Calculated properties

Crystal, Symmetry, System, Method, Result
ordered HgS₀.₂₅Se₀.₅Te₀.₂₅, R3m, -, LDA, formation energy per atom -0.2 eV atom⁻¹
alpha-tin, -, (110)-plane biaxial strain: +1%, GFN1-xTB (tight binding), minimum optical phonon frequency ω_min at the Γ point (imaginary modes negative) 209.6 cm⁻¹
AlTa, Cmcm, -, PET-MAD-S 1.6 (machine-learned potential), mean atomic volume 16 A^3/atom
Cu₃MoTi₄, P4/mmm, -, GGA-PBEsol, bulk modulus B0 148 GPa
Ta₂Ba₃O₈, R3̄m, -, r2SCAN+rVV10, computed smallest valence-to-conduction band gap at the same k-point 5.262 eV
LaCuTe, P4/nmm, -, GGA-PBEsol, mean atomic volume 26 A^3/atom
MnLaSbO₆, P312, (101̄0)-plane biaxial strain: -3%, HSE06, computed E_gap 4.1 eV
Ru₆TiTa, P4/mmm, -, r²SCAN, room-temperature resistivity 24 μΩ-cm